| Compound | Symmetry | System | Functional | Density of states within about 0.4 eV of the Fermi energy [states/eV per atom] |
|---|---|---|---|---|
| Co₂NiCuAl₄ | Amm2 | neutral Al vacancy defect (VAl) (site 2 of 2), 32-atom cell | r2SCAN+rVV10 | 0.528 |